At the r²SCAN level, Mg2ZnGa in P4/mmm shows an electrons per atom (filled shells, Zn 3d) of 10, a band centre from the Fermi level (filled shells, Zn 3d) of -7.62 eV, an electrons per atom (filled shells, Ga 4s) of 1.7, a band centre from the Fermi level (filled shells, Ga 4s) of -6.25 eV, an electrons per atom (filled shells, Ga 4p) of 3.4 and a band centre from the Fermi level (filled shells, Ga 4p) of -2.82 eV.
According to r²SCAN, PbRb2P2O7 in C2/c, monoclinic has an electrons per atom (filled shells, P 3p) of 1.1, a band centre from the valence band top (filled shells, P 3p) of -5.10 eV, an electrons per atom (filled shells, O 2p) of 5.1 and a band centre from the valence band top (filled shells, O 2p) of -2.77 eV.
At the r²SCAN level, Bi2PdO4 (bismuth palladium oxide) in I4cm, tetragonal shows an electrons per atom (filled shells, Bi 6s) of 1.7, a band centre from the Fermi level (filled shells, Bi 6s) of -10.82 eV, an electrons per atom (filled shells, Bi 6p) of 1.5, a band centre from the Fermi level (filled shells, Bi 6p) of -5.38 eV, an electrons per atom (filled shells, Pd 4d) of 8.5 and a band centre from the Fermi level (filled shells, Pd 4d) of -3.32 eV.
At the r²SCAN+U level, W3NbNa2K2O12 in Pmm2, orthorhombic shows an electrons per atom (filled shells, K 3p) of 5.9, a band centre from the Fermi level (filled shells, K 3p) of -13.88 eV, an electrons per atom (filled shells, Nb 4d) of 2.6, a band centre from the Fermi level (filled shells, Nb 4d) of -6.15 eV, an electrons per atom (filled shells, W 5d) of 3.3 and a band centre from the Fermi level (filled shells, W 5d) of -5.96 eV.
At the r²SCAN level, VNiRuGe (vanadium nickel ruthenium germanide) in I-4m2, tetragonal shows an electrons per atom (filled shells, V 3d) of 3.9, a band centre from the Fermi level (filled shells, V 3d) of -2.51 eV, an electrons per atom (filled shells, Ni 3d) of 8.8, a band centre from the Fermi level (filled shells, Ni 3d) of -2.53 eV, an electrons per atom (filled shells, Ru 4d) of 7.5 and a band centre from the Fermi level (filled shells, Ru 4d) of -3.19 eV.
At the r²SCAN+rVV10 level, La3Al2I2 in C2/m shows an electrons per atom (filled shells, I 5p) of 5.2 and a band centre from the Fermi level (filled shells, I 5p) of -4.67 eV.
According to r²SCAN, Rb3LiTl2F9 (rubidium lithium thallium fluoride) in P-3m1, trigonal has an electrons per atom (filled shells, F 2p) of 5.7 and a band centre from the Fermi level (filled shells, F 2p) of -4.71 eV.
According to r²SCAN, Rb3Cd2ZnF9 (rubidium cadmium zinc fluoride) in P-3m1, trigonal has an electrons per atom (filled shells, Rb 4p) of 6.0, a band centre from the valence band top (filled shells, Rb 4p) of -8.08 eV, an electrons per atom (filled shells, Cd 4d) of 9.9, a band centre from the valence band top (filled shells, Cd 4d) of -5.46 eV, an electrons per atom (filled shells, Zn 3d) of 10 and a band centre from the valence band top (filled shells, Zn 3d) of -2.98 eV.
At the r²SCAN level, the Hf-Zr-Ta-Co compound Hf2ZrTaCo8 in R3m, rhombohedral shows an electrons per atom (filled shells, Co 3d) of 7.8 and a band centre from the Fermi level (filled shells, Co 3d) of -2.61 eV.
At the r²SCAN level, FeRh2Se4 (iron rhodium selenide) in C2/m, monoclinic shows an electrons per atom (filled shells, Fe 3d) of 6.5, a band centre from the valence band top (filled shells, Fe 3d) of -3.16 eV, an electrons per atom (filled shells, Rh 4d) of 8.0, a band centre from the valence band top (filled shells, Rh 4d) of -2.83 eV, an electrons per atom (filled shells, Se 4p) of 4.4 and a band centre from the valence band top (filled shells, Se 4p) of -3.87 eV.
According to r²SCAN, the Fe-Ni-Rh-Ga compound FeNiRh4Ga2 in P4/mmm, tetragonal has an electrons per atom (filled shells, Ga 4s) of 1.2, a band centre from the Fermi level (filled shells, Ga 4s) of -7.68 eV, an electrons per atom (filled shells, Ga 4p) of 2.3 and a band centre from the Fermi level (filled shells, Ga 4p) of -4.29 eV.
At the r²SCAN level, the Sc-Ni-Pt-Au compound Sc4Ni2PtAu in R-3m, rhombohedral shows an electrons per atom (filled shells, Au 5d) of 9.5 and a band centre from the Fermi level (filled shells, Au 5d) of -5.58 eV.
At the r²SCAN level, La2Ni4AgSb3 (lanthanum nickel silver antimonide) in P-4m2, tetragonal shows an electrons per atom (filled shells, La 5d) of 2.3, a band centre from the Fermi level (filled shells, La 5d) of -2.57 eV, an electrons per atom (filled shells, La 4f) of 0.2, a band centre from the Fermi level (filled shells, La 4f) of -1.78 eV, an electrons per atom (filled shells, Ni 3d) of 9.0 and a band centre from the Fermi level (filled shells, Ni 3d) of -1.65 eV.
At the r²SCAN+rVV10 level, La2PS in P4/mmm, tetragonal shows an electrons per atom (filled shells, La 5d) of 2.0, an electrons per atom (filled shells, La 4f) of 0.2, a band centre from the Fermi level (filled shells, La 4f) of -2.40 eV, an electrons per atom (filled shells, P 3p) of 3.8, a band centre from the Fermi level (filled shells, P 3p) of -2.60 eV and an electrons per atom (filled shells, S 3p) of 4.5.
According to r²SCAN, Cd2ScTaO6 (cadmium scandium tantalum oxide) in P21/c, monoclinic has an electrons per atom (filled shells, O 2p) of 5.1 and a band centre from the valence band top (filled shells, O 2p) of -1.95 eV.
According to r²SCAN+U, KScPuBr6 (potassium scandium plutonium bromide) in P-31c, trigonal has an electrons per atom (filled shells, Br 4p) of 5.4 and a band centre from the valence band top (filled shells, Br 4p) of -4.76 eV.